Simulation summary

spin-polarized r2SCAN+rVV10 on geometries relaxed without spin run on TiN/o-ZrO₂/TiN stack in short circuit ((001)-oriented Pca2_1 film, Ti-terminated (111) electrodes), 8 cation planes thick, rock-salt TiN strained to fit the film, abrupt single-domain model, polarization counted from cubic fluorite, with 1/2 O removed and 1/2 N added for each outermost cation at its top interface, polarized toward the top interface (remark: not checked against measurements; includes any change in the interface's reconstruction) finished: energy change from the stoichiometric interface (relative to O2 and N2 at 0 K, uncorrected) = 1.72 eV per O replaced
LDA on r2SCAN+rVV10 geometries run on a shorted capacitor of polar (Pca21) HfO2 (111) between Ru(0001) electrodes, 6 cation planes thick, hcp Ru strained to fit the film, abrupt single-domain model, polarization counted from cubic fluorite, with 1/2 O removed and 1/2 F added for each outermost cation at its top interface, polarized away from the top interface (remark: not checked against measurements; includes any change in the interface's reconstruction) finished: energy change from the stoichiometric interface (relative to O2 and F2 at 0 K, uncorrected) = 0.11 eV per O replaced